DFT results

r²SCAN+U run on Ba2 Ni1 O6 Sb1 (Fm-3m) finished: nearest-neighbour Sb–O distance = 1.99 Å, nearest-neighbour Ni–O distance = 2.06 Å, nearest-neighbour Ba–O distance = 2.86 Å
r2SCAN run on LiErO2 (I41/amd) finished: hole effective mass m_h* in the (001) plane = 0.60 m_e
r2SCAN run on In1 Mn1 S4 Zn1 (Imma) finished: compression modulus = 80 GPa
r2SCAN run on Au6 In1 Mg5 (Immm) finished: σ_abs/V for a small spherical nanoparticle in water at λ = 400–700 nm = 7.8 μm²/μm³, σ_abs/V for a small spherical nanoparticle in water at λ = 700–1350 nm = 2.2 μm²/μm³
r²SCAN+U shifted to the HSE06 gap run on LaMoF6 (C2/m) finished: direct absorption onset at α = 1 μm⁻¹ = 4.77 eV, calculated absorption onset relative to the band gap = 0.49 eV, direct absorption onset at α = 10 μm⁻¹ = 7.84 eV, direct absorption coefficient at 589 nm = 0.00 per μm, photovoltaic efficiency limit of a 0.5 μm film from direct optical transitions = 0.0 %
r2SCAN run on Au1 La2 Pd2 (Cmmm) finished: formation energy per atom = -0.9 eV per atom
r2SCAN run on Au1 Pt4 Ti5 (P4/mmm) finished: plasma frequency = 4.66 eV, root mean square (RMS) electron velocity on the Fermi surface = 4.52 ×10⁵ m/s, ρ_0 × λ = 10.8 ×10⁻¹⁶ Ω m², minimum plasma frequency = 4.02 eV, highest plasma frequency ω_p in any direction = 4.94 eV, ρλ product along the best axis = 9.52 ×10⁻¹⁶ Ω m²
r²SCAN+U run on Na5Ni2(CO3)2(PO4)2 (Pm) finished: formation energy per atom = -2.0 eV per atom
r2SCAN run on Ba1 La1 Mg2 Rh1 (P4/mmm) finished: σ_abs/V for a small spherical nanoparticle in water at λ = 400–700 nm = 21 μm²/μm³, σ_abs/V for a small spherical nanoparticle in water at λ = 700–1350 nm = 8.3 μm²/μm³
r2SCAN run on In1 Sr12 Zn5 (Immm) finished: elastic shear modulus = 11.8 GPa, E-modulus = 29.4 GPa, Poisson's ratio ν = 0.25, theoretical density = 3.58 g/cm³, inverse volume compressibility = 19.5 GPa, A_U = 0.04
r²SCAN+rVV10 run on C3H7N2O4PS (P21/c) finished: mean Bader charge on carbon atoms = 0.42 e, mean Bader charge on hydrogen atoms = 0.46 e, mean Bader charge on phosphorus atoms = 3.87 e, mean Bader charge on oxygen atoms = -1.52 e, mean Bader charge on nitrogen atoms = -1.34 e, mean Bader charge on sulfur atoms = 0.36 e
r2SCAN run on Ga1 Si3 Sr2 Zn4 (P-4m2) finished: ε_2 at 0.5 eV excluding the intraband (Drude) term = 32, ε_2 at 0.75 eV excluding the intraband (Drude) term = 18, ε_2 at 1 eV excluding the intraband (Drude) term = 14, ε_2 at 1.25 eV excluding the intraband (Drude) term = 12, ε_2 at 1.5 eV excluding the intraband (Drude) term = 11, ε_2 at 2 eV excluding the intraband (Drude) term = 17